First-principles data

Calculations on Cs₃La₂DyTe₆ (space group C2/m, No. 12) with r²SCAN+rVV10 yield an electron DOS mass m_de of 1.3 m0, an effective DOS N_c (T = 300 K) of 3.7e+19 cm^-3, a splitting between the lowest and second-lowest conduction bands of 0.24 eV, a hole mass of 0.74 m0, a DOS effective mass m*_DOS (holes) of 1.3 m0 and an effective density of states in the valence band at room temperature of 3.9e+19 cm^-3.
Calculations on Cs₂LiMo₃F₁₂ (space group R-3m, No. 166) with r²SCAN+U yield an electron DOS mass m_de of 0.95 m0, an effective DOS N_c (T = 300 K) of 2.3e+19 cm^-3, an energy offset of the next same-spin conduction band of 0.06 eV, an energy distance to the bottom of the conduction band of opposite spin of 0.02 eV, a hole mass of 7.1 m0 and a DOS effective mass m*_DOS (holes) of 6.2 m0.
Calculations on Fr₃H₂Br (space group P-3m1, No. 164) with r²SCAN+rVV10 yield an electron DOS mass m_de of 0.44 m0, an effective DOS N_c (T = 300 K) of 7.2e+18 cm^-3, a splitting between the lowest and second-lowest conduction bands of 1.25 eV, a hole mass of 1.6 m0, a DOS effective mass m*_DOS (holes) of 3.0 m0 and an effective density of states in the valence band at room temperature of 1.3e+20 cm^-3.
Calculations on CaZnTi₂O₆ (space group C2/c, No. 15) with r2SCAN meta-GGA yield an electron DOS mass m_de of 9.3 m0, an effective DOS N_c (T = 300 K) of 7.1e+20 cm^-3, a splitting between the lowest and second-lowest conduction bands of 0.25 eV, a hole mass of 3.4 m0, a DOS effective mass m*_DOS (holes) of 4.3 m0 and an effective density of states in the valence band at room temperature of 2.2e+20 cm^-3.
Calculations on RbK₂NpF₆ (space group P2₁/c, No. 14) with r2SCAN meta-GGA yield an electron DOS mass m_de of 0.36 m0, an effective DOS N_c (T = 300 K) of 5.5e+18 cm^-3, an energy offset of the next same-spin conduction band of 0.58 eV, an energy distance to the bottom of the conduction band of opposite spin of 0.12 eV, a DOS effective mass m*_DOS (holes) of 26 m0 and an effective density of states in the valence band at room temperature of 3.4e+21 cm^-3.
Calculations on Ba2SiS8O28 (space group P21/c) with r2SCAN meta-GGA yield an electron DOS mass m_de of 0.78 m0, an effective DOS N_c (T = 300 K) of 1.7e+19 cm^-3, a splitting between the lowest and second-lowest conduction bands of 0.28 eV, a hole mass of 20 m0, a DOS effective mass m*_DOS (holes) of 14 m0 and an effective density of states in the valence band at room temperature of 1.3e+21 cm^-3.
Calculations on Rb₄Y₃InO₈ (space group R-3m, No. 166) with r2SCAN meta-GGA yield an electron DOS mass m_de of 0.38 m0, an effective DOS N_c (T = 300 K) of 5.9e+18 cm^-3, a splitting between the lowest and second-lowest conduction bands of 0.76 eV, a hole mass of 2.8 m0, a DOS effective mass m*_DOS (holes) of 7.0 m0 and an effective density of states in the valence band at room temperature of 4.7e+20 cm^-3.
Calculations on Rb₂CaEuBi₂ (space group P-4m2, No. 115) with r²SCAN+rVV10 yield an electron DOS mass m_de of 0.31 m0, an effective DOS N_c (T = 300 K) of 4.4e+18 cm^-3, an energy offset of the next same-spin conduction band of 0.61 eV and an energy separation to the next valence band of the same spin of 0.00 eV.
Calculations on HgCdS2 (space group Pnma) with r²SCAN+rVV10 yield an electron DOS mass m_de of 0.095 m0, an effective DOS N_c (T = 300 K) of 7.3e+17 cm^-3, a splitting between the lowest and second-lowest conduction bands of 1.16 eV, a hole mass of 0.68 m0, a DOS effective mass m*_DOS (holes) of 1.4 m0 and an effective density of states in the valence band at room temperature of 4.3e+19 cm^-3.
Calculations on Ca₂ZnPN (space group P2₁/m, No. 11) with r2SCAN meta-GGA yield an electron DOS mass m_de of 2.6 m0, an effective DOS N_c (T = 300 K) of 1.1e+20 cm^-3, a splitting between the lowest and second-lowest conduction bands of 0.00 eV, a hole mass of 0.35 m0, a DOS effective mass m*_DOS (holes) of 0.64 m0 and an effective density of states in the valence band at room temperature of 1.3e+19 cm^-3.
Calculations on Zr₂(PO₄)₂(SO₄) (space group Cc, No. 9) with r2SCAN meta-GGA yield an electron DOS mass m_de of 9.3 m0, an effective DOS N_c (T = 300 K) of 7.2e+20 cm^-3, a splitting between the lowest and second-lowest conduction bands of 0.00 eV, a hole mass of 6.1 m0, a DOS effective mass m*_DOS (holes) of 8.1 m0 and an effective density of states in the valence band at room temperature of 5.8e+20 cm^-3.
With r2SCAN meta-GGA, we obtain for PuMnBe2H8 (space group P-31m) an electron DOS mass m_de of 12 m0, an effective DOS N_c (T = 300 K) of 1e+21 cm^-3, an energy offset of the next same-spin conduction band of 0.04 eV, a hole mass of 3.0 m0, a DOS effective mass m*_DOS (holes) of 2.7 m0 and an effective density of states in the valence band at room temperature of 1.1e+20 cm^-3.